Task: estimate the r²SCAN-L result for lead incorporated on the aluminum sublattice in Cr3Si-type Mo$_{3}$Al (1 in every 8 substituted).
Answer: electronic DOS in a window of about ±0.4 eV centered on the Fermi energy 0.481 states/eV per atom

Task: estimate the WC result for a (001)-oriented BaSr$_{2}$Pd surface (space group Cmcm) (thickness t = 5.2 Å) (remark: doubtful: it includes the strain energy of another functional's geometry).
Answer: surface energy σ 0.42 J m-2

Task: estimate the r2SCAN meta-GGA result for tantalum incorporated on the scandium sublattice (13-fold site) in Sc$_{3}$Ge$_{2}$ (space group R$\bar{3}$) (1 in every 18 substituted).
Answer: electronic DOS in a window of about ±0.4 eV centered on the Fermi energy 0.639 states/eV per atom

Task: estimate the mBEEF result for a neutral tin vacancy in LaAu$_{5}$Ga$_{2}$Sn (space group P4/mmm) (calculated in a cell of 36 atoms).
Answer: electronic DOS in a window of about ±0.4 eV centered on the Fermi energy 0.368 states/eV per atom